| Compound | Space group | Case | Method | Remark | Result |
|---|---|---|---|---|---|
| InCuCoNb | F-43m | ruthenium incorporated on the cobalt sublattice (Ru_Co), 1/8 substitution | HSE06 hybrid DFT | - | calculated gap between filled and empty levels 0.000 eV |
| Ruddlesden–Popper V₂Sr₃O₇ | I4/mmm | bromine incorporated on the oxygen sublattice (Br_O) (site 2 of 3), 1/28 substitution | HSE06 hybrid DFT | - | net spin moment of the cell 9 μB; largest spin moment on one atom 1.460 μB |
| Cd₇S₃SeTe₃ | R3m | neutral vacant tellurium site (Vac_Te) (site 3 of 3), supercell of 42 atoms | r2SCAN meta-GGA | - | mean outward shift of the defect site's first shell of neighbours -0.393 Å; largest shift of a host atom 0.692 Å |
| TiTaMoRu | F-43m | Hf substituting for Ta, 1 in 8 | HSE06 hybrid DFT | - | density of states within about 0.4 eV of the Fermi level 0.625 states/eV per atom |
| PbPdTh | F-43m | neutral vacant thorium site (Vac_Th), 24-atom supercell, referenced to the pure elements | HSE06 hybrid DFT | doubtful: it includes the strain energy of another functional's geometry | formation energy 5.41 eV |
| Ta6Ni7 | R-3m | - | r2SCAN meta-GGA | - | density of states within about 0.4 eV of the Fermi level 0.969 states/eV per atom |
| ZnHgSeTe | Pmn2₁ | (110) facet, film thickness 7.7 Å | HSE06 hybrid DFT | - | calculated smallest direct gap 2.083 eV |
| Ni₂Fe | P-62m | (10-10) facet, film thickness 11.7 Å | HSE12 | doubtful: it includes the strain energy of another functional's geometry | surface energy 1.94 J/m² |
| Nb₃B₄ | Immm | (100) facet, film thickness 7.8 Å | DFT-LDA | doubtful: it includes the strain energy of another functional's geometry | surface energy 3.70 J/m² |
| PtIrBaS₂O₄ | C2 | - | r2SCAN meta-GGA | - | density 6.779 g/cm³; mean distance to the nearest neighbour 2.124 Å; lattice constant a 5.643 Å; lattice constant b 9.563 Å; lattice constant c 5.972 Å; β of the conventional cell 97.05 ° |
| CuPd₃Fe | Cmcm | - | r²SCAN+rVV10 | - | density of states within about 0.2 eV of the Fermi level 0.454 states/eV per atom; spin polarisation near the Fermi level -41.10 %; largest spin moment on one atom 3.520 μB |
| Al₆TiSc | P4/mmm | silicon incorporated on the aluminum sublattice (Si_Al) (next to 8 Al, 2 Sc and 2 Ti), 1/24 substitution | r2SCAN meta-GGA | - | lattice constant a 4.021 Å; lattice constant c 7.994 Å; mean distance from the doped site to its 12 nearest neighbours 2.826 Å; change in volume per atom -0.583 % |